Calculated properties

Ta3GaC (No. 63), Hf(Ta) defect (15-fold site), site fraction 1/18; r²SCAN+SOC (remark: doubtful: it includes the strain energy of another functional's geometry); substitutional energy -0.34 eV
Sr2Cu3O5 (No. 65), Ag(Sr) defect, site fraction 1/8; optB88-vdW (remark: doubtful: it includes the strain energy of another functional's geometry); substitutional energy 6.85 eV
Hf3ZrTiN5 (No. 160), B(N) defect (site 2 of 5), site fraction 1/20; r²SCAN+SOC (remark: doubtful: it includes the strain energy of another functional's geometry); substitutional energy 2.06 eV
PtNi3Si4 (No. 11), Sb(Si) defect (next to 6 Ni and 2 Si), site fraction 1/16; vdW-DF-cx (remark: doubtful: it includes the strain energy of another functional's geometry); substitutional energy 1.61 eV
Ba3MgY3Se8 (R-3m), Br substituting for Se (6-fold site), 1 in 16; GGA-PBEsol (remark: doubtful); substitutional energy 0.92 eV
AlB5N6 (C2), Ga substituting for B (site 2 of 3), 1 in 20; r²SCAN; substitutional energy 2.46 eV
CdO (Fm-3m), Cu substituting for Cd, 1 in 16; r²SCAN; substitutional energy 1.79 eV
β-CeZnPO, S(O) defect, site fraction 1/8; SevenNet-0 (machine-learned potential); substitutional energy 3.60 eV
B20 RuGe (P213), Se substituting for Ru, 1 in 16; r²SCAN; substitutional energy 3.15 eV
gamma-Nb4N3 (I4/mmm), Cd substituting for Nb (5-fold site), 1 in 20; SevenNet-0 (machine-learned potential); substitutional energy 3.30 eV
Zr2Pt9Sn (No. 123), Co(Pt) defect (site 2 of 4), site fraction 1/18; BEEF-vdW (remark: doubtful: it includes the strain energy of another functional's geometry); substitutional energy 1.15 eV
CSiO4 (P21), Ga substituting for C, 1 in 4; r²SCAN; substitutional energy -1.54 eV